First-principles data

We ran DFT-PBEsol on trigonal Fe2Al (No. 164) and found that its phonon-limited electrical resistivity at room temperature in the lowest-resistivity direction is 7.30 uOhm cm, its average phonon-limited current spin polarization is 66 %, its magnitude of the mean spin polarization P of the phonon-limited conductivity is 66 % and its highest spin polarisation of the phonon-limited conductivity along any direction is 71 %.
We ran DFT (r2SCAN) on a (10-11) slab of rhombohedral ordered Ge0.25Si0.75 (No. 166) and found that its surface energy per unit area is 1.46 J m-2.
When tetragonal Ta9MnFe10Sb10 (No. 115) (double counting: fixed, bands: r2scan, kelvin: 600) is calculated with r2SCAN+DMFT at 600 K with a fixed double counting, the sensitivity of the electrical resistivity to a factor-of-ten decrease in the assumed scattering rate is 4 % and the electronic contribution to the thermal conductivity of the paramagnetic phase at 600 K (DMFT) is 0.9 W/(m·K).
In the lab, V3O7 (C2/c) shows a density of 3.61 g/cm³. When orthorhombic V3O7 (No. 25) is calculated with r2SCAN+U+rVV10, the crystallographic density Dx is 3.70 g/cm³ and the density of states at the Fermi level is 0.06 per eV per atom.
When tetragonal InVO4 (No. 141) is calculated with DFT (r2SCAN), the magnetic moment per atom is 0.00 μB/atom.
When Cu3Au3Ta2Te8 (R3m) (temperature: 600, bands: hse06, carriers: electrons, doping: 19) is calculated with AMSET without the carriers' screening of phonons (r2SCAN's bands fitted to HSE06's, with spin-orbit coupling), the S (AMSET, ne = 10¹⁹ cm⁻³, T = 600 K) is -497 μV/K, the peak n-type thermoelectric power factor S²σ at 600 K along the most favorable axis, from AMSET is 17.0 μW/(cm K²), the n-type power factor anisotropy at 600 K (AMSET, best-axis peak over worst-axis value at the same doping) is 1.3 and the zT_max (n-type, 600 K, assumed κ_lat) is 0.73.
When SrTiO3 (Pm-3m) is measured, the density is 5.13 g/cm³ (synthetic). We ran DFT (r2SCAN) on rhombohedral SrTiO3 (No. 161) and found that its crystallographic density Dx is 5.10 g/cm³ and its energy of cohesion is 6.45 eV/atom.
We ran r2SCANh on cubic SrLaNi2O6 (No. 225) and found that its volume is 10.9 Å³/atom.
When cubic AcP (No. 225) (temperature: 900, bands: hse06, carriers: electrons, doping: 19) is calculated with derived from AMSET without the carriers' screening of phonons (r2SCAN's bands fitted to HSE06's, with spin-orbit coupling), and from the phonons' Boltzmann equation (r2SCAN), the maximum n-type thermoelectric figure of merit at 900 K (κL scaled from 300 K) is 0.43.
When SrPt2Ge2 (I4/mmm) is calculated with DFT (r2SCAN), the computed bandgap energy is 0.00 eV.
When orthorhombic ordered Cd0.5Zn0.5As2 (No. 22) (temperature: 300) is calculated with Boltzmann equation in r2SCAN+rVV10, the mean κ_lat at room temperature obtained by solving the phonon Boltzmann equation with r2SCAN force constants is 3.93 W/(m·K), the 300 K lattice thermal conductivity (LTC) in the lowest-κ direction from r2SCAN Boltzmann transport calculations is 3.31 W/(m·K), the ratio of κL in the most conductive direction to that in the least conductive at room temperature (Boltzmann transport, r²SCAN) is 1.48, the mean relative phonon linewidth at room temperature (BTE, r2SCAN) is 1.93 % and the Wigner coherence term as a fraction of the total lattice thermal conductivity at room temperature (r2SCAN, Boltzmann transport) is 2.45 %.
When monoclinic Rb3ReO5 (No. 14) is calculated with r2SCAN0, the ΔEf is -1.86 eV/atom.
We ran hybrid DFT (HSE06) on orthorhombic V2Ir2Ge9 (No. 44) and found that its magnetic moment per atom is 0.00 μB/atom.
We ran r2SCANh on orthorhombic KHI2 (No. 71) and found that its computed smallest valence-to-conduction band separation at the same k-point is 4.37 eV, its computed Eg (with SOC) is 4.31 eV and its crystallographic density Dx is 3.09 g/cm³.
We ran DFT (r2SCAN) on YAlTeO6 (P312) (temperature: 300) and found that its lattice thermal conductivity κL in the c direction at room temperature from the phonon BTE with the r2SCAN functional is 10.96 W/(m·K).
When cubic KGa2F6 (No. 225) is calculated with r2SCAN, for the best-conducting or the mean polarisation, the photon energy at which the interband ε2 reaches 1 for the best-conducting or the mean polarization is 9.06 eV and the energy of the first plasmon for the polarisation of highest conductivity or averaged over polarisations is 2.45 eV.